{"formula": "Al3Cu2NiHf3", "sg": "#189", "xc": "r2SCAN meta-GGA", "theoretical band gap [eV]": 0.0}
{"formula": "Na2RbB6O10Br", "sg": "#62", "xc": "r2SCAN meta-GGA", "theoretical band gap [eV]": 5.7}
{"formula": "IrTlLi6O6", "sg": "#166", "xc": "HSE06 hybrid DFT", "theoretical band gap [eV]": 1.5}
{"formula": "Mn2OF3", "sg": "#63", "xc": "HSE06 hybrid DFT", "theoretical band gap [eV]": 1.5}
{"formula": "PaAsSe", "sg": "I4/mmm", "xc": "HSE06 hybrid DFT", "theoretical band gap [eV]": 0.0}
{"formula": "Ba6Ge2NH", "sg": "#14", "xc": "HSE06 hybrid DFT", "theoretical band gap [eV]": 0.9}
{"formula": "Sc4SbTe3", "sg": "#65", "xc": "r²SCAN+rVV10", "theoretical band gap [eV]": 0.0}
{"formula": "Co3Zn2O8", "sg": "#2", "xc": "HSE06 hybrid DFT", "theoretical band gap [eV]": 2.1}
{"formula": "C40 CrSi2", "measured": "band gap = 0.3 eV (approximate value)", "xc": "HSE06 hybrid DFT", "theoretical band gap [eV]": 1.4}
{"formula": "CoCuSrF6", "sg": "#5", "xc": "HSE06 hybrid DFT", "theoretical band gap [eV]": 3.5}
{"formula": "Sn3InI8", "sg": "#166", "xc": "r²SCAN+rVV10", "theoretical band gap [eV]": 0.0}
{"formula": "C11H11F2NO3", "sg": "P21", "xc": "HSE06 hybrid DFT", "theoretical band gap [eV]": 4.9}
{"formula": "C8H20F4O4Te", "sg": "#4", "xc": "r²SCAN+rVV10", "theoretical band gap [eV]": 4.7}
{"formula": "InCs4Br5", "sg": "#79", "xc": "HSE06 hybrid DFT", "theoretical band gap [eV]": 4.0}
{"formula": "Pb2Cs2Te2Se", "sg": "#12", "xc": "HSE06 hybrid DFT", "theoretical band gap [eV]": 1.0}
{"formula": "C44H30N4", "sg": "P-1", "xc": "HSE06 hybrid DFT", "theoretical band gap [eV]": 2.0}
{"formula": "FeCo3Se4", "sg": "#8", "xc": "HSE06 hybrid DFT", "theoretical band gap [eV]": 1.4}
{"formula": "C6H12CuN2O8", "sg": "#43", "xc": "HSE06 hybrid DFT", "theoretical band gap [eV]": 4.5}
{"formula": "ordered CdI1.5Br0.5", "sg": "#25", "xc": "HSE06 hybrid DFT", "theoretical band gap [eV]": 3.0}
{"formula": "TiEuSbO6", "sg": "#149", "xc": "HSE06 hybrid DFT", "theoretical band gap [eV]": 3.2}
{"formula": "Fe2N", "sg": "#2", "xc": "HSE06 hybrid DFT", "theoretical band gap [eV]": 0.0}
{"formula": "C6H18CoHgN4S5Sb2", "sg": "P-1", "xc": "HSE06 hybrid DFT", "theoretical band gap [eV]": 2.8}
{"formula": "Mn2NaRb3Br8", "sg": "#164", "xc": "HSE06 hybrid DFT", "theoretical band gap [eV]": 4.7}
{"formula": "ZnY3C", "sg": "#221", "xc": "r2SCAN meta-GGA", "theoretical band gap [eV]": 0.0}